{"compound": "antipolar orthorhombic zirconia", "lab value": "ZrO2 (monoclinic, P21/c): shear modulus 97 GPa (polycrystal, extrapolated to zero porosity); ZrO2 (phase not stated): Young's modulus 200 GPa (structural ceramic)", "method": "r²SCAN", "shear modulus of elasticity [GPa]": 112, "Young's modulus E [GPa]": 288}
{"compound": "β-tin(001) surface", "lab value": "Sn (I41/amd): mean surface energy 0.68 J/m² (polycrystal)", "method": "r²SCAN+rVV10", "specific surface energy [J m-2]": 0.67}
{"compound": "Pt₇CrN₁₆", "space_group": "R3̄", "method": "r²SCAN", "volume per atom [A^3/atom]": 9.3}
{"compound": "ordered Ge₀.₅Si₀.₅S₂(100) surface", "space_group": "I222", "method": "r²SCAN", "specific surface energy [J m-2]": 0.04}
{"compound": "SrNiIn₄", "space_group": "Pmma", "method": "r²SCAN", "computed E_g [eV]": 0.00}
{"compound": "Zr8Ga4CN3", "space_group": "P-3m1", "system": "(10-10) surface", "method": "r²SCAN", "vacuum work function [eV]": 3.57}
{"compound": "C₅N₆", "space_group": "P3₂21", "method": "HSE06", "computed minimum direct band gap [eV]": 3.69}
{"compound": "CuAuGa₂Te₂Se₂", "space_group": "C2", "method": "r²SCAN+rVV10", "formation enthalpy [eV atom⁻¹]": -0.34}
{"compound": "YSc₃O₆", "space_group": "Ia3̄", "method": "r²SCAN", "elongation of the Wulff shape": 1, "degree of flatness of the equilibrium particle shape": 1, "area fraction of the dominant facet family in the Wulff shape [%]": 100, "weighted surface energy of the Wulff shape [J m-2]": 1.072, "ΔE_f (5 nm particle) [eV atom⁻¹]": -3.710, "sphericity (Wulff construction)": 0.85}
{"compound": "Li2TaNbO6", "space_group": "R3", "system": "Zr on Nb's site", "method": "the study of a defect in HSE06 (with r²SCAN's lattice and size correction)", "donor level below the CBM (HSE06) [eV]": 4.05, "E_A − E_VBM of the defect (HSE06) [eV]": 1.10, "HSE06 depth of the defect's deepest level from the nearer band edge [eV]": 1.10}
{"compound": "Ti₃Rh₅", "space_group": "Pbam", "method": "r²SCAN, from the Fermi surface", "average plasma frequency [eV]": 3.06}
{"compound": "CaCu5-type YFe5", "space_group": "P6/mmm", "system": "(30-31) surface", "method": "r²SCAN", "vacuum work function [eV]": 3.61}
{"compound": "CaCrO₃", "space_group": "Pnma", "method": "r²SCAN", "net magnetic moment μ [μ_B/atom]": 0.00}
{"compound": "MgHgSn₂P₄", "space_group": "I4̄", "method": "HSE06", "computed minimum direct band gap [eV]": 1.30, "computed electronic band gap E_g with SOC included [eV]": 1.27}
{"compound": "ThSi2-type yttrium disilicide", "method": "r²SCAN+rVV10", "K_0 [GPa]": 94}
{"compound": "LaSc₂Se₄(130) surface", "space_group": "Cmcm", "method": "r²SCAN", "vacuum work function [eV]": 3.08}
{"compound": "RbLaMo₂O₈", "space_group": "P4/nnc", "system": "Nb atom occupying a Mo lattice site (Nb_Mo)", "method": "r²SCAN, against HSE06's band edges", "donor transition level below the conduction band minimum [eV]": 3.70, "depth ΔE of the deepest defect level from the closer of E_c and E_v [eV]": 1.61, "acceptor level above the VBM [eV]": 1.61, "classical carrier capture barrier ΔE_b [eV]": 1.82, "acceptor-related photoluminescence band maximum ħω_max [eV]": 2.82}
{"compound": "DyCuSi(101̄2) surface", "space_group": "P6₃/mmc", "method": "RPBE", "DFT-RPBE adsorption energy E_ads of N [eV]": -0.71}
{"compound": "LiMn3O(PO4)3", "space_group": "P21/m", "method": "r²SCAN+U", "maximum magnetic moment on an individual atom [μB]": 3.44, "saturation magnetization [T]": 0.00, "energy gain of the FM state over the most stable alternative spin configuration [meV per magnetic atom]": -2}
{"compound": "Heusler Co₂FeSi(331) surface", "method": "r²SCAN", "vacuum work function [eV]": 4.37}
{"compound": "Ca7SnTa12O38", "space_group": "R3", "system": "(10-10) surface", "method": "r²SCAN", "specific surface energy [J m-2]": 0.96}
{"compound": "Mg₄Ag₃Tl", "space_group": "P4/mmm", "method": "r²SCAN", "formation enthalpy [eV atom⁻¹]": -0.16}
{"compound": "Li₃LaPt₂", "space_group": "P6/mmm", "method": "r²SCAN", "formation enthalpy [eV atom⁻¹]": -0.64}
{"compound": "KLiS", "space_group": "P4/nmm", "method": "r²SCAN", "volumetric mass density [g/cc]": 2.01, "energy above the lowest-energy combination of other phases [meV per atom]": -41, "cohesive energy per atom [eV atom⁻¹]": 3.22}